Crystal & Functional & Specific interfacial energy [J m-2] \\
\hline
Ge (110) with a Bi overlayer & DFT-r2SCAN & 0.532 \\